1. pre-reaction complex of the gas-phase reaction Si(CH3)3(OCH3) + Si(OH)(NH2)3 → Si(CH3)3(OSi(NH2)3) + CH3OH, singlet; second reactant: a molecular model of a silanol on nitride; surface modeled: silicon nitride: ωB97M-V//ωB97X-D3(BJ) (remark: not checked against measurements) relative enthalpy at 298 K (vs. separated reactants) -29.2 kJ/mol
2. product complex of the gas-phase ligand exchange IrF6 + SiH3N(CH3)2 → Ir(N(CH3)2)F5 + SiH3F, quartet spin state: PW6B95-D3(BJ)//ωB97X-D3(BJ) (remark: not checked against measurements; strong spin-orbit coupling is left out) relative enthalpy at 298 K (vs. separated reactants) -260.7 kJ/mol
3. reactant complex of the gas-phase reaction Si(CH3)2(N(CH3)2)2 + SiH3NHSiH3 → Si(CH3)2(N(CH3)2)(N(SiH3)2) + HN(CH3)2, singlet; second reactant: a molecular model of an imide bridge; surface modeled: silicon nitride: ωB97M-V//ωB97X-D3(BJ) (remark: not checked against measurements) relative enthalpy at 298 K (vs. separated reactants) -29.7 kJ/mol
4. an intermediate of the gas-phase protolysis CoCp2 + HI → CoCpI + CpH, doublet, whose only reacting bonds are the old Co-C and the new H-C: ωB97M-V//ωB97X-D3(BJ) (remark: not checked against measurements) relative enthalpy at 298 K (vs. separated reactants) 69.4 kJ/mol
5. prereaction complex for gas-phase formation of Al(CH3O)(CH3)2 and HCl from Al(CH3)2Cl and CH3OH by protonolysis, multiplicity: singlet: ωB97M-V//ωB97X-D3(BJ) (remark: not checked against measurements) relative enthalpy at 298 K (vs. separated reactants) -95.9 kJ/mol
6. the reactant complex of the gas-phase ligand exchange Rh(C2H4)2Cp + AlH3 → RhH(C2H4)2 + AlH2Cp, singlet: PW6B95-D3(BJ)//ωB97X-D3(BJ) (remark: not checked against measurements) relative enthalpy at 298 K (vs. separated reactants) -75.8 kJ/mol
7. reactant-side complex (WCl5 + Si(NH2)(OSiH3)3 → W(NH2)Cl4 + SiCl(OSiH3)3, gas phase), doublet; second reactant: a molecular model of an amino group on oxide; surface modeled: silicon oxynitride: PW6B95-D3(BJ)//ωB97X-D3(BJ) (remark: not checked against measurements; strong spin-orbit coupling is left out) relative enthalpy at 298 K (vs. separated reactants) -121.9 kJ/mol
8. the reactant complex of the gas-phase ligand exchange NbF5 + SiH3N(CH3)2 → Nb(N(CH3)2)F4 + SiH3F, singlet: r2SCAN-D4//ωB97X-D3(BJ) (remark: not checked against measurements) relative enthalpy at 298 K (vs. separated reactants) -101.9 kJ/mol
9. pre-reactive complex for the oxidative addition reaction Co(CO)2(NO) + HI → CoHI(CO)2(NO) in the gas phase, multiplicity: singlet: PW6B95-D3(BJ)//ωB97X-D3(BJ) (remark: not checked against measurements; spin-contaminated) relative enthalpy at 298 K (vs. separated reactants) -45.4 kJ/mol
10. product complex of the gas-phase reaction Hf(CH3O)3Cp + C6H5OH → Hf(OC6H5)(CH3O)2Cp + CH3OH, singlet; second reactant: a molecular model of a phenolic hydroxyl; surface modeled: an oxidised carbon mask, or a resist: PW6B95-D3(BJ)//ωB97X-D3(BJ) (remark: not checked against measurements) relative enthalpy at 298 K (vs. separated reactants) -50.3 kJ/mol
11. pre-reaction complex of the gas-phase reaction SiCl(CH3)3 + Si(OOH)(OSiH3)3 → Si(CH3)3(OOSi(OSiH3)3) + HCl, singlet; second reactant: a molecular model of a hydroperoxide; surface modeled: silica: ωB97M-V//ωB97X-D3(BJ) (remark: not checked against measurements) relative enthalpy at 298 K (vs. separated reactants) -29.7 kJ/mol
12. the product complex of the gas-phase ligand exchange GeCl4 + Zn(C2H5)2 → GeCl3CH2CH3 + Zn(C2H5)Cl, singlet: PW6B95-D3(BJ)//ωB97X-D3(BJ) (remark: not checked against measurements) relative enthalpy at 298 K (vs. separated reactants) -156.5 kJ/mol